Calculated properties

r2SCAN predicts that Fe5B2P (#140) has an orbital-resolved DOS at EF for Fe 3d (eV⁻¹ per Fe atom) of 0.76, an orbital-resolved DOS at EF for B 2p (eV⁻¹ per B atom) of 0.16 and an orbital-resolved DOS at EF for P 3p (eV⁻¹ per P atom) of 0.19. r2SCAN gives MgAg4 (#87) an orbital-resolved DOS at EF for Ag 4d (eV⁻¹ per Ag atom) of 0.034.